Crystal & Space group & Case & Functional & Remark & Result \\
\hline
Gd$_2$GeB$_2$O$_8$ & P2$_1$/c, #14 & - & r²SCAN & the magnetic order is undecided & maximum magnetic moment on an individual atom 6.88 μ_B; saturation magnetisation μ_0M_s 0.00 T; E(lowest non-FM order) − E(FM) -1 meV per magnetic atom \\
C14 FeBe2 & P63/mmc & (10-10) surface & r²SCAN & - & work function φ 5.0 eV \\
ScIrO4 & P21/c & - & r²SCAN & - & mean atomic volume 11 Å³ per atom \\
As$_2$SeS$_2$ & P2$_1$/c, #14 & - & r2SCAN+D4 & - & bulk modulus B$_0$ 18 GPa \\
Hf$_2$SnC MAX phase & - & (10$\bar{1}$2) facet & r²SCAN & - & surface energy per unit area 1.9 J m-2 \\
TbCoC & P4$_2$/mmc, #131 & (001) facet & r²SCAN & - & work function φ 4.6 eV \\
Na4OI2 & I4/mmm & - & TDDFT on the F centre (PBE0, in an embedded cluster) & - & mean F-center absorption energy (TDDFT) 2.46 eV; TD-DFT energy of the lowest component of the F-centre absorption band 2.46 eV; TD-DFT splitting of the F-centre absorption band 0.00 eV \\
Ga4GeS4 & Pa-3 & (110) surface & r²SCAN & - & surface energy per unit area 0.8 J m-2 \\
Al28BC21 & R3 & no spin & r²SCAN & - & ΔH$_f$ -0.2 eV atom⁻¹ \\
AgCd$_2$GaSe$_2$S$_2$ & Cm, #8 & - & r2SCAN+rVV10 & - & net magnetization 0.0 Bohr magnetons per atom \\
Al$_2$TeSe$_4$ & I4/m, #87 & - & HSE06 & - & calculated smallest direct gap 2.58 eV; calculated SOC-corrected band gap 2.09 eV \\
SrAg$_2$SiS$_4$ & I$\bar{4}$2m, #121 & (100) facet & r2SCAN+rVV10 & - & surface energy per unit area 0.5 J m-2 \\
olivine Mg$_2$GeO$_4$ & - & - & a search for surface states (r2SCAN) & - & calculated extension of empty surface states into the gap from the conduction band edge 0.07 eV; calculated in-gap extent of occupied surface states above the bulk VBM 0.10 eV; calculated portion of the bandgap spanned by surface states 0.17 eV \\
Ti$_9$C$_2$N$_4$ & P$\bar{3}$c1, #165 & (10$\bar{1}$2) facet & r²SCAN & - & work function φ 3.1 eV \\
Cu$_2$ZnSiTeSe$_3$ & Cm, #8 & - & HSE06 & - & calculated band-gap energy 1.4 eV \\
NbSeS & P$\bar{3}$m1, #164 & - & r2SCAN+rVV10 & - & mass density 5.38 g/cc; ΔE vs. competing phases 11 meV atom⁻¹; crystal binding energy relative to isolated atoms 5.30 eV atom⁻¹; D(E$_F$) 0.39 per eV per atom \\
Ti$_3$SiC$_2$ & P6$_3$/mmc, #194 & (10$\bar{1}$0) facet & r²SCAN & - & F adsorption energy (r2SCAN) -1.848 eV \\
Ac4Pt3Te & P63/mmc & (10-16) surface & r²SCAN & - & surface energy per unit area 0.8 J m-2 \\
CaB$_{12}$ & Fm$\bar{3}$m, #225 & (100) facet & r²SCAN & - & work function φ 5.3 eV \\
TmPd5Si & P4/mmm & - & r²SCAN & 4f moments left out & net magnetization 0.0 Bohr magnetons per atom \\
Cu$_2$SiTe$_3$ & Cc, #9 & - & HSE06 & - & calculated smallest direct gap 1.00 eV; calculated SOC-corrected band gap 0.67 eV \\
CaPbTe$_2$ & R$\bar{3}$m, #166 & - & HSE06 with spin-orbit coupling & - & calculated band-gap energy 1.1 eV \\
Na$_2$NiO$_3$ & C2/m, #12 & (10$\bar{1}$) facet, nonmagnetic calculation & r²SCAN & - & VBM depth below vacuum 4.5 eV \\
Sr23RhHf4O32 & Amm2 & - & r²SCAN & - & maximum magnetic moment on an individual atom 2.02 μ_B; saturation magnetisation μ_0M_s 0.00 T; E(lowest non-FM order) − E(FM) -3 meV per magnetic atom \\